Calculated properties

[BEEF-vdW on rescaled rev-vdW-DF2 geometries] F diffusion away from the bulk at the Si-terminated PtSi(011) surface, axis setting b < a < c, 1.3 F atoms nm⁻², from the most stable site in the 2.37–4.73 Å depth window to that in the 0–2.37 Å window (remark: not checked against measurements): overall energy barrier without zero-point correction = 1.14 eV
[RPBE] ZrN (Fm-3m), compression ∥ [100], all other σ_ij = 0: compressive Cauchy stress at a compressive strain of 12% = 112.0 GPa
[LAK on r²SCAN geometries] heavily Be-doped Si3Ge (P-4m2) with 2.08% substitution on the Si sublattice (7.5×10²⁰ cm⁻³), ordered alloy host, neutral dopants in a periodic supercell, site with 2 Si and 2 Ge neighbors, lattice fixed at undoped r2SCAN values, C_2v site, without spin-orbit coupling (remark: not checked against measurements; another form is close in energy, and other methods may prefer it): number of free holes contributed by each dopant atom = 2
[rev-vdW-DF2//r²SCAN+rVV10] Br adsorbed on clean Nb(110), coverage 6.5 nm⁻², reaction 1/2 Br2(g) → Br(surface), 0.92 nm^2 surface supercell (remark: r2SCAN+rVV10 missed its lab check): integral reaction energy at this coverage, averaged from zero coverage = -3.06 eV, average reaction energy from 4.3 per nm² to this coverage = -2.86 eV